DFT results

Crystal	Symmetry	Theory	Result
hexagonal LiLuGe (lithium lutetium germanide)	P-62m, No. 189	r²SCAN	average volume per atom 19.0 Å³ per atom
rhombohedral Ba3GeWO8	R3m, No. 160	HSE	calculated minimum direct energy gap 5.00 eV
orthorhombic KTiCl3 (potassium titanium chloride)	Pnma, No. 62	r²SCAN	net magnetic moment μ 0.00 μ_B/atom
cubic intermetallic La3Au3Bi4	I-43d, No. 220	r²SCAN	theoretical density 10.90 g/cm^3; formation energy with respect to competing phases -78 meV/atom; cohesive energy 4.06 eV atom⁻¹
monoclinic TlYBr4 (thallium yttrium bromide)	P2/c, No. 13	r2SCAN+rVV10	net magnetic moment μ 0.00 μ_B/atom
orthorhombic RbGaH2 (rubidium gallium hydride)	Cmcm, No. 63	HSE	net magnetic moment μ 0.00 μ_B/atom
rhombohedral Ca2ThP2 (calcium thorium phosphide)	R-3m, No. 166	r2SCAN+rVV10	average volume per atom 29.8 Å³ per atom
monoclinic KOsCl6 (potassium osmium chloride)	C2/m, No. 12	r2SCAN+rVV10	maximum local magnetic moment 1.55 μB; μ_0M 0.00 T; lowest energy among non-FM spin configurations, referenced to FM -28 meV per magnetic atom